Formula & Symmetry & Case & Functional & Distance between antimony and its closest atom in the bulk, charge 0 [angstrom] & Löwdin atomic charge on Sb in the bulk (q = 0) [e] & Defect-induced volume change upon relaxation in the bulk, charge 0 [Å^3] \\
\hline
GaAs (gallium(III) arsenide) & F-43m & Sb_As at the Ga core of the 90° Shockley partial dislocation, Burgers vector 1/6⟨112⟩, line along ⟨110⟩, glide plane (111), core structure: glide set, with the double-period reconstruction, one defect per 16.0 Å of line & r²SCAN & 2.59 & 0.22 & 11.3 \\